{"formula": "a-InGaZnO4 at a low density of 5.53 g/cm³", "case": "O atom (bonded to 2 Ga and 2 Zn at 1.88 to 2.26 Å), defect-free, quenched sample 8", "xc": "LAK on r²SCAN geometries", "remark": "such values missed their lab check; a learned potential made the glass; the sign means little, as η is near 1", "nuclear quadrupole coupling constant C_Q of ¹⁷O [MHz]": -2.50}
{"formula": "a-In–Ga–Zn–O with cation ratio In:Ga:Zn = 1:2:1", "case": "O atom (bonded to 3 Ga; 3.01 Å from the defect) at interstitial H (charge -1; as H on metal; nearest metals In at 1.8 Å, In at 2.6 Å, In at 3.2 Å, In at 3.4 Å and Ga at 3.4 Å)", "xc": "HSE06 on r²SCAN geometries", "remark": "such values missed their lab check; a learned potential made the glass; usually not the lowest form at this charge", "nuclear quadrupole coupling constant C_Q of ¹⁷O [MHz]": 6.20}
{"formula": "a-In–Ga–Zn–O with cation ratio In:Ga:Zn = 1:1:2", "case": "O atom (bonded to 2 Ga and 1 Zn; 3.53 Å from the defect) at interstitial H (charge -1; as a hydroxyl; nearest metals Zn at 2.4 Å, Zn at 2.5 Å, In at 2.7 Å, Zn at 2.8 Å and Zn at 3.3 Å)", "xc": "HSE06 on r²SCAN geometries", "remark": "such values missed their lab check; a learned potential made the glass; metals trap two of the electrons, and in HSE06 such forms are almost never as stable as charge +1; includes a lasting rearrangement of the glass", "nuclear quadrupole coupling constant C_Q of ¹⁷O [MHz]": 3.29}
{"formula": "a-In–Ga–Zn–O with cation ratio In:Ga:Zn = 3:2:1", "case": "O atom (bonded to 2 In and 1 Ga at 1.88 to 2.24 Å), defect-free, quenched sample 1", "xc": "r²SCAN with semicore states", "remark": "such values missed their lab check; a learned potential made the glass", "nuclear quadrupole coupling constant C_Q of ¹⁷O [MHz]": 5.30}
{"formula": "a-In–Ga–Zn–O with cation ratio In:Ga:Zn = 2:1:2", "case": "O atom (bonded to 1 In, 1 Ga and 2 Zn; 3.20 Å from the defect) at interstitial H (charge +1; as a hydroxyl; nearest metals Zn at 2.5 Å, Zn at 2.6 Å, In at 2.8 Å, Zn at 2.9 Å and Zn at 3.0 Å)", "xc": "LAK on r²SCAN geometries", "remark": "such values missed their lab check; a learned potential made the glass", "nuclear quadrupole coupling constant C_Q of ¹⁷O [MHz]": 1.44}
{"formula": "a-In–Ga–Zn–O with cation ratio In:Ga:Zn = 1:1:4", "case": "O atom (bonded to 1 Ga and 3 Zn; 3.96 Å from the defect) at an O vacancy holding one H (charge -1; as H on metal; the missing O was bonded to 1 In, 1 Ga and 2 Zn; nearest metals Zn at 1.6 Å, In at 1.6 Å, Zn at 2.1 Å, Zn at 2.4 Å and Ga at 2.9 Å)", "xc": "HSE06 on r²SCAN geometries", "remark": "such values missed their lab check; a learned potential made the glass; it may ionize in a larger cell; metals trap two of the electrons, and in HSE06 such forms are almost never as stable as charge +1", "nuclear quadrupole coupling constant C_Q of ¹⁷O [MHz]": -3.11}
{"formula": "a-In–Ga–Zn–O with cation ratio In:Ga:Zn = 4:2:3", "case": "O atom (bonded to 2 In, 1 Ga and 1 Zn; 3.38 Å from the defect) at an O vacancy holding one H (charge +1; as H on metal; the missing O was bonded to 3 In; nearest metals In at 2.1 Å, In at 2.2 Å, In at 2.4 Å, In at 3.1 Å and In at 3.2 Å)", "xc": "LAK on r²SCAN geometries", "remark": "such values missed their lab check; a learned potential made the glass; the sign means little, as η is near 1", "nuclear quadrupole coupling constant C_Q of ¹⁷O [MHz]": -2.02}
{"formula": "amorphous In-Ga-Zn oxide (In:Ga:Zn = 2:1:1)", "case": "O atom (bonded to 3 In and 1 Zn at 2.01 to 2.21 Å), defect-free, quenched sample 3", "xc": "HSE06 on r²SCAN geometries", "remark": "such values missed their lab check; a learned potential made the glass", "nuclear quadrupole coupling constant C_Q of ¹⁷O [MHz]": 4.49}
{"formula": "amorphous In-Ga-Zn oxide (In:Ga:Zn = 3:1:1)", "case": "O atom (bonded to 3 In; to 3 In and 1 Zn without the defect; 3.04 Å from the defect) at interstitial H (charge -1; as a hydroxyl; nearest metals In at 2.6 Å, In at 2.6 Å, In at 3.2 Å, Ga at 3.3 Å and Zn at 3.7 Å)", "xc": "DFT-r2SCAN", "remark": "such values missed their lab check; a learned potential made the glass; metals trap two of the electrons, and in HSE06 such forms are almost never as stable as charge +1", "nuclear quadrupole coupling constant C_Q of ¹⁷O [MHz]": 4.41, "electric-field-gradient (EFG) asymmetry η": 0.82}
{"formula": "amorphous indium gallium oxide with an atomic In:Ga ratio of 1:2", "case": "O atom (bonded to 3 Ga at 1.84 to 2.08 Å), defect-free, quenched sample 2", "xc": "HSE06 on r²SCAN geometries", "remark": "such values missed their lab check; a learned potential made the glass", "nuclear quadrupole coupling constant C_Q of ¹⁷O [MHz]": 5.77}
{"formula": "a-In–Ga–Zn–O with cation ratio In:Ga:Zn = 2:2:1", "case": "O atom (bonded to 2 In, 1 Ga and 1 Zn at 1.86 to 2.32 Å), defect-free, quenched sample 3", "xc": "DFT-r2SCAN", "remark": "such values missed their lab check; a learned potential made the glass", "nuclear quadrupole coupling constant C_Q of ¹⁷O [MHz]": -1.60, "electric-field-gradient (EFG) asymmetry η": 0.39}
{"formula": "amorphous gallium zinc oxide with an atomic Ga:Zn ratio of 1:5", "case": "O atom (bonded to 3 Zn at 1.87 to 1.93 Å), defect-free, quenched sample 2", "xc": "DFT-r2SCAN", "remark": "such values missed their lab check; a learned potential made the glass", "nuclear quadrupole coupling constant C_Q of ¹⁷O [MHz]": 3.07, "electric-field-gradient (EFG) asymmetry η": 0.17}
{"formula": "amorphous In2O3", "case": "O atom (bonded to 4 In; 3.69 Å from the defect) at interstitial H (charge +1; as a hydroxyl; nearest metals In at 2.6 Å, In at 2.6 Å, In at 2.8 Å, In at 2.8 Å and In at 3.5 Å)", "xc": "HSE06 on r²SCAN geometries", "remark": "such values missed their lab check; a learned potential made the glass", "nuclear quadrupole coupling constant C_Q of ¹⁷O [MHz]": 3.44}
{"formula": "amorphous indium gallium oxide with an atomic In:Ga ratio of 3:1", "case": "O atom (bonded to 1 In and 2 Ga; 2.80 Å from the defect) at an O vacancy holding one H (charge +1; as H on metal; the missing O was bonded to 1 In and 2 Ga; nearest metals Ga at 1.7 Å, In at 2.2 Å, Ga at 2.4 Å, Ga at 2.7 Å and Ga at 3.5 Å)", "xc": "LAK on r²SCAN geometries", "remark": "such values missed their lab check; a learned potential made the glass", "nuclear quadrupole coupling constant C_Q of ¹⁷O [MHz]": 4.79}
{"formula": "amorphous indium gallium oxide with an atomic In:Ga ratio of 1:5", "case": "O atom (bonded to 1 In and 2 Ga; 3.16 Å from the defect) at interstitial H (charge +1; as a hydroxyl; nearest metals In at 2.4 Å, Ga at 2.5 Å, In at 2.6 Å, Ga at 3.0 Å and Ga at 3.4 Å)", "xc": "LAK on r²SCAN geometries", "remark": "such values missed their lab check; a learned potential made the glass", "nuclear quadrupole coupling constant C_Q of ¹⁷O [MHz]": 3.73}
{"formula": "amorphous In-Zn oxide (In:Zn = 1:2)", "case": "O atom (bonded to 2 In and 2 Zn at 1.92 to 2.20 Å), defect-free, quenched sample 2", "xc": "r²SCAN with semicore states", "remark": "such values missed their lab check; a learned potential made the glass", "nuclear quadrupole coupling constant C_Q of ¹⁷O [MHz]": -3.90}